Simulation summary

RPBE//r2SCAN+rVV10 run on amorphous Si3N4 with 4.3 NH2 and 4.3 NH per nm², etch step (*N)3Si(NH2) + HF(g) + H2O(g) → (*N)2SiF(NH2) + *NH + H2O(g) (HF breaking the Si-N back bond, with H2O as the proton's relay), at the Si that starts bonded to N at 1.72, N at 1.75, N at 1.77 and N at 1.77 Å, whose 1.77 Å bond breaks, 1.16 nm² cell (remark: r2SCAN+rVV10 missed its lab check on barriers; a higher saddle may lie on the way; a lower path may exist; a proton is already shared or passed in the adsorbed state; its edge-sharing tetrahedra may be unusually reactive; one patch of a glass that a learned potential made; one site of one small amorphous model; the surface is metastable, as it has a lower form) finished: reaction barrier measured from the adsorbed initial state = 1.96 eV
CCSD(T) with measured sublimation enthalpies and rev-vdW-DF2's formation energy of the solid run on formation of Ti₅Si₃(s) + 13 CH₃NCH₂(g) + 10 SiF₂(g) + 26 H₂(g) from 5 TiF₄(g) + 13 SiH₃N(CH₃)₂(g) finished: enthalpy change of the reaction at 298 K = 25.17 eV
PBEsol on r2SCAN geometries run on trigonal N1 Nb2 (P3̄1m, no. 162), Ir hopping between interstitial positions (remark: not checked against measurements; a lower, disordered structure isn't counted) finished: migration energy in the (001) plane = 0.65 eV, activation energy for migration in three dimensions = 1.96 eV, highest saddle-point energy along the Ir diffusion path relative to bulk Ir = 6.73 eV
r2SCAN meta-GGA run on amorphous In-Ga mixed oxide with a molar In-to-Ga ratio of 1:2, In atom (with a share of the trapped electrons; neighbours O at 2.08, 2.23, 2.41 and 2.45 Å; nearest metal Ga at 2.70 Å; 1.87 Å from the defect) at an O vacancy (charge 0; the missing O was bonded to 1 In and 2 Ga; nearest metals Ga at 1.5 Å, In at 1.9 Å, Ga at 2.4 Å, In at 3.2 Å and Ga at 3.6 Å) (remark: not checked against measurements; a learned potential made the glass; with the core hole its sign may differ) finished: In 1s BE shift (initial state only) vs. mean In BE of the defect-free film = 0.43 eV, In 1s BE shift (initial state only, same atom, defective minus pristine) = 0.19 eV
HSE06 hybrid DFT run on o-HfO₂ (Pca2₁, no. 29), In_Hf defect, charge -2, spin 1/2, about C1 symmetry, nucleus: O with 3 Hf at 2.08 to 2.17 Å, 2.53 Å from the atom with the most spin (remark: this charge is never the stable one; the electron may be partly the host's own) finished: ¹⁷O A_iso = -57.7 MHz, anisotropic ¹⁷O hyperfine coupling constant b (A∥ = a + 2b) = -4.87 MHz, N↑ − N↓ in the atom's Voronoi cell = 0.058 electrons, s-orbital spin population in the atom's PAW sphere = 0.006 electrons, site-projected net spin of p character (PAW sphere) = 0.022 electrons
r2SCAN meta-GGA run on hexagonal Al1 C1 V2 (P6₃/mmc, no. 194), O bound to the V vacancy, O coordinated by 3 Al and 1 V finished: smallest ħω of the three localized O modes in a rigid host lattice = 44 meV, energy quantum of the second-highest of the three localised oxygen vibrations with the host held fixed = 75 meV, highest O vibrational frequency ħω in the rigid-lattice approximation = 75 meV
HISS run on 4H-SiC, Al_C defect, hexagonal C site, spin moment 2 μB in charge state +1 and 1 μB in charge state 0 (remark: the same atoms are lower as another defect; the spin is unsure; such values missed their lab check) finished: Franck–Condon shift dFC in charge state +1, from the geometry of charge state 0 = 0.42 eV, HR factor, q = +1, starting at the q = 0 geometry = 6.3, effective phonon energy ħΩ in charge state +1, along the +1/0 configuration coordinate = 59 meV, Franck–Condon shift dFC in charge state 0, from the geometry of charge state +1 = 0.43 eV, HR factor, q = 0, starting at the q = +1 geometry = 6.2, effective phonon energy ħΩ in charge state 0, along the +1/0 configuration coordinate = 63 meV
HSE06 on r2SCAN geometries run on amorphous In-Ga-Zn oxide (In:Ga:Zn = 1:4:1), In atom (bonded to 5 O; 3.07 Å from the defect) at interstitial H (charge +1; as a hydroxyl; nearest metals Ga at 2.4 Å, Ga at 2.4 Å, Ga at 2.7 Å, In at 3.1 Å and Ga at 3.1 Å) (remark: such values missed their lab check, which had only other elements; a learned potential made the glass) finished: C_Q (e²qQ/h) of ¹¹⁵In = 159 MHz
binary-encounter-Bethe (BEB) theory on G0W0 levels//ωB97X-D3(BJ) run on gaseous CoCl2(NHMe2), name: dichloro(dimethylamine)cobalt (remark: not checked against measurements) finished: Maxwellian EII rate coefficient at kT_e = 2 eV = 3.8e-16 m³/s, Maxwellian EII rate coefficient at kT_e = 3 eV = 3.3e-15 m³/s, Maxwellian EII rate coefficient at kT_e = 5 eV = 2.2e-14 m³/s, Maxwellian EII rate coefficient at kT_e = 10 eV = 1.2e-13 m³/s
HSE06 on r2SCAN geometries run on amorphous InGaZnO_x (In/Ga/Zn molar ratio 2/3/1), O atom (bonded to 1 In and 2 Ga; 3.99 Å from the defect) at interstitial H (charge -1; as a hydroxyl; nearest metals Ga at 2.1 Å, Ga at 2.3 Å, In at 2.4 Å, Zn at 2.7 Å and Zn at 3.2 Å) (remark: such values missed their lab check; a learned potential made the glass; the structure isn't a minimum in HSE06; metals trap two of the electrons, and in HSE06 such forms are almost never as stable as charge +1) finished: ¹⁷O quadrupolar coupling constant C_Q = 4.28 MHz
transition-state theory on RPBE with PBEsol's prefactor run on one adsorbed titanium atom at a step with a triangular microfacet (B type) on the (0001) surface of ruthenium (remark: the same calculation in r2SCAN+rVV10 missed its lab check on barriers) finished: edge-diffusion jump rate per path along the base of the step at 25 °C = 9.4e+08 s⁻¹, edge-diffusion jump rate per path along the base of the step at 100 °C = 4.5e+09 s⁻¹, edge-diffusion jump rate per path along the base of the step at 250 °C = 2.7e+10 s⁻¹, edge-diffusion jump rate per path along the base of the step at 400 °C = 7.4e+10 s⁻¹
HISS run on wurtzite AlN (P6₃mc, no. 186), Pt_Al defect, spin state with total moment 3 μB for defect charge 0 and 2 μB for defect charge -1 (remark: this method missed its lab check) finished: E(0/-) - E_VBM = 3.22 eV, E_CBM - E(0/-) = 3.39 eV
PBEsol on HSE06 geometries run on tetragonal SrTiO₃, Os_Ti defect, charge +2, spin 1, about C1 symmetry, nucleus: Os with 6 O at 1.87 to 1.96 Å, part of the defect and with the most spin (remark: some of the distortion may be the host's own) finished: N↑ − N↓ in the atom's Voronoi cell = 1.039 electrons
HSE06 on r2SCAN geometries run on amorphous Ga-Zn mixed oxide with a molar Ga-to-Zn ratio of 5:1, O atom (bonded to 3 Ga; 3.27 Å from the defect) at an O vacancy holding one H (charge -1; as H on metal; the missing O was bonded to 3 Ga; nearest metals Ga at 1.9 Å, Ga at 2.0 Å, Ga at 2.5 Å, Ga at 2.9 Å and Zn at 3.0 Å) (remark: such values missed their lab check; a learned potential made the glass; metals trap two of the electrons; includes a lasting rearrangement of the glass; the sign means little, as η is near 1) finished: ¹⁷O quadrupolar coupling constant C_Q = 3.92 MHz
binary-encounter-Bethe (BEB) theory on G0W0 levels//ωB97X-D3(BJ) run on gaseous Ru(allyl)2, name: bis(allyl)ruthenium (remark: not checked against measurements; a ground state's spin is unsure) finished: σ_max (total electron-impact ionization) = 25.0 Å², electron energy at which the ionization cross section peaks = 69 eV
LAK on r2SCAN geometries run on amorphous InGaZnO_x (In/Ga/Zn molar ratio 1/3/6), Zn atom (bonded to 4 O; 3.70 Å from the defect) at an O vacancy with one H 2.5 Å away (charge -1; as H on metal; the missing O was bonded to 1 Ga and 2 Zn; the metals nearest to the vacant site are Zn at 1.3 Å, Ga at 1.7 Å, Ga at 2.8 Å, Zn at 2.9 Å and Zn at 3.4 Å) (remark: such values missed their lab check; a learned potential made the glass; metals trap two of the electrons, and in HSE06 such forms are almost never as stable as charge +1) finished: ⁶⁷Zn quadrupolar coupling constant C_Q = 32.3 MHz